Compound, Space group, System, Functional, Remark, Result
adsorbed WBr4 on W(110), -, -, rev-vdW-DF2, "some starts fell apart, so it may be short-lived", shortest tungsten-tungsten bond from adsorbate to surface 2.52 angstrom; nearest surface W distance from adsorbate Br 2.71 angstrom; d_max(W-Br) within the adsorbate 2.75 angstrom
breakdown of SiH(CH3)3 already adsorbed on molybdenum (110) into SiH(CH3)2* and CH3*, -, -, harmonic transition-state theory on RPBE//rev-vdW-DF2, it probably has a faster way to split, "log10 of the reverse rate coefficient in s⁻¹ per surface site at 300 °C, for unit coverages of the reacting species -9.2; log10 of the reactive sticking coefficient at 300 °C -18.5"
*Ta(C2H5)F4 → *TaF4 + *C2H5 on the Al-terminated (110) facet of Al3Ta, -, -, harmonic transition-state theory on r2SCAN+rVV10//rev-vdW-DF2, the same calculation in rev-vdW-DF2 missed its lab check on barriers; the saddle has no imaginary mode on a rigid slab; the saddle is mainly another motion than the bond's breaking, "log10 of the rate constant of the forward reaction in s⁻¹ at 200 °C 6.6; log10 of the rate constant of the forward reaction in s⁻¹ at 300 °C 7.7; log10 of the rate constant of the forward reaction in s⁻¹ at 400 °C 8.5; log10 of the reverse rate coefficient in s⁻¹ per surface site at 300 °C, for unit coverages of the reacting species 7.3"
β-Ga2O3 (C2/m) with Si on 2.5% of the Ga sites (9.5×10²⁰ cm⁻³), -, "periodic array of neutral dopants, site beside 4 O, at the undoped r2SCAN lattice, no spin-orbit coupling", HSE06 on r2SCAN geometries, not checked against measurements, "rms electron–impurity matrix element times supercell volume at momentum transfer 0.67 Å⁻¹, 1.19 eV from the band edge 4 eV Å³"
Si(001)/Si4O5N2 system, -, "Si dangling bond (backed by three Si, a model of the Pb1 centre) with added NH2 near the interface, 1.1 Å from interface 2 on the Si side", HISS, "one site in one model; the site was built around H, so may be tight; a lower structure may be missing; not checked against measurements", "passivation reaction energy (negative if exothermic) exchanging atoms with N2 molecules and H2 molecules (Fermi level at mid-gap of Si) -1.64 eV; energy of passivation by NH3 with elimination of 1/2 H2 (EF midway between the Si VBM and CBM, negative if exothermic) -0.41 eV"
amorphous In-Ga-Zn-O (In:Ga:Zn = 4:2:3), -, "In atom (bonded to 4 O; 3.99 Å from the defect) at an O vacancy holding one H (charge -1; as H on metal; the missing O was bonded to 2 In and 1 Ga; nearest metals In at 1.9 Å, In at 2.1 Å, Ga at 2.9 Å, In at 3.1 Å and Ga at 3.2 Å)", LAK on r2SCAN geometries, "such values missed their lab check, which had only other elements; a learned potential made the glass; it may ionize in a larger cell; metals trap two of the electrons, and in HSE06 such forms are almost never as stable as charge +1; includes a lasting rearrangement of the glass", ¹¹⁵In quadrupolar coupling constant C_Q 363 MHz
β-Si3N4(0001) with 6.0 NH2 and 6.0 NH per nm², -, "Hf atom (in C6H18HfN3; bonded to 3 N, and to 2 N of the surface) of the adsorbed product of the step N-H* + HfCp(NMe2)3 → N-Hf(NMe2)3* + CpH, coverage 0.67 per nm²", r2SCAN ΔSCF on r2SCAN+rVV10 geometries, not checked against measurements; the product may have lower forms; less sure for a transition metal in a compound, Hf 4f7/2 CLS (reference: Hf coordinated to 3 N and 5 C in a free CpHf(NMe2)3 molecule) -1.28 eV; initial-state part of the Hf 4f7/2 shift (relative to Hf bonded to 3 N and 5 C in gaseous HfCp(NMe2)3) -0.53 eV; final-state (screening) part of the Hf 4f7/2 shift (relative to Hf bonded to 3 N and 5 C in gaseous HfCp(NMe2)3) -0.75 eV
the gas-phase reaction As(OH) → As + OH, -, -, PBE0-D3(BJ), not checked against measurements, "bond dissociation enthalpy, ΔH_298 313.9 kJ mol⁻¹; entropy of reaction, ΔS_rxn (T = 298 K, P = 1 bar) 102 J/(mol K)"
Nb3B4, Immm, "r2SCAN structure, axes a < b < c", PBEsol + Boltzmann transport with a constant relaxation time, the same calculation in r2SCAN missed its lab check on Hall coefficients for a constant mean free path, "weak-field ordinary Hall coefficient at 295 K with the magnetic field along the a axis -3.23 ×10⁻¹⁰ m³/C; ordinary Hall effect (OHE) coefficient in a weak b-axis magnetic field at 295 K (negative for electrons) -0.337 ×10⁻¹⁰ m³/C; initial slope dρ_H/dB of the ordinary Hall resistivity at 295 K for B ∥ c (negative if electron-like) -1.23 ×10⁻¹⁰ m³/C; ordinary Hall coefficient R0 in the weak-field limit at 295 K, averaged over directions (negative for electron-like carriers) -1.60 ×10⁻¹⁰ m³/C"
"bare TiC(100) vs. a-HfO2, σ(OH) = 6.7 nm⁻²", -, "initial uptake of MoO2Cl2 after the inhibitor butanethiol (100 Pa; a full layer wherever it stays), p_precursor = 10 Pa", transition-state theory on optB88-vdW//r2SCAN+rVV10 (no better than guessing on published processes), "r2SCAN+rVV10 missed its lab check on sticking probabilities; first steps on ideal surfaces, not a film's selectivity; one patch of a glass that a learned potential made; the limits are for a further step that takes 1 s or no time; this approach missed its lab check on selectivity", lower limit of log10(uptake rate on TiC(100) / uptake rate on HfO2) at 250 °C 0.0; upper end of the estimated range of log10 of the TiC(100)-to-HfO2 uptake rate ratio at 250 °C 3.2
tetragonal P42/nmc Hf0.5Zr0.5O2 with Al substituting 6.25% of the cation sites and charge-compensating vacancies on 1.56% of the O sites, -, "in-plane cell vectors of the polar phase's (111) plane scaled by -2% biaxial strain, own orientation of lowest energy, one special quasi-random Hf15Zr15Al2O63 cell", r2SCAN+rVV10, "the tetragonal cell is distorted, and is tetragonal only on average", volumetric mass density 7.944 g/cm^3; ω_eff of the polar phonons 254 cm⁻¹
α-cristobalite SiO2(101) at a surface fluorine coverage of 4.9 nm⁻², -, "C atom (bonded to H and 2 C; one of 3 alike) of intact adsorbed pyridine, coverage 0.61 × 10¹⁴ cm⁻²", HSE06 ΔSCF on r2SCAN+rVV10 geometries, "its lab check passed, but had no case like this", "C 1s binding energy (referenced to the vacuum level of the adsorbate-free surface, calibrated to one measured line) 291.74 eV"